Calculated properties

crystal  space group  case  functional  result
CdZnIn₄O₈  F4̄3m  -  DFT (PBE)  frequency of the lowest Γ-point optical mode (negative values denote imaginary frequencies) 77.47 1/cm; birefringence Δn (ne − no) 0.000
ZrGeO₄  P4̄m2  -  MACE-MPA-0 (machine-learned potential)  frequency of the lowest Γ-point optical mode (negative values denote imaginary frequencies) -69.03 1/cm
Cd₂AuAg  Fm3̄m  -  DFT (r2SCAN)  frequency of the lowest Γ-point optical mode (negative values denote imaginary frequencies) 79.43 1/cm
ordered In₀.₅Al₀.₅Sb  P4̄m2  uniaxial strain ∥ [100]: +1%  DFT (PBEsol)  frequency of the lowest Γ-point optical mode (negative values denote imaginary frequencies) 47.74 1/cm
WO3  P4/nmm  -  DFT (PBEsol)  frequency of the lowest Γ-point optical mode (negative values denote imaginary frequencies) -180.7 1/cm
2H-SnS₂  P3̄m1  (0001) in-plane biaxial strain of +0.5%  vdW-DF-cx  frequency of the lowest Γ-point optical mode (negative values denote imaginary frequencies) 197.9 1/cm
PtIn2  Fm-3m  -  DFT (PBE)  frequency of the lowest Γ-point optical mode (negative values denote imaginary frequencies) 128.4 1/cm
LaErPAs  R3m  -  SevenNet-0 (machine-learned potential)  frequency of the lowest Γ-point optical mode (negative values denote imaginary frequencies) 71.72 1/cm
ZrWO₅  I4mm  -  PET-OMAD-S (machine-learned potential)  frequency of the lowest Γ-point optical mode (negative values denote imaginary frequencies) -163.9 1/cm
wurtzite AlN  P6₃mc  (0001) in-plane biaxial strain of -1.5%  DFT-LDA  frequency of the lowest Γ-point optical mode (negative values denote imaginary frequencies) 232.0 1/cm
Co2AgPd2Si5  P4mm  -  PET-OMat-S (machine-learned potential)  frequency of the lowest Γ-point optical mode (negative values denote imaginary frequencies) -52.33 1/cm
In3Al5N8  Pm  -  DFT (r2SCAN)  frequency of the lowest Γ-point optical mode (negative values denote imaginary frequencies) 82.42 1/cm; orientationally averaged electronic relative permittivity εr,∞ 5.168; isotropically averaged refractive index n(λ → ∞) 2.273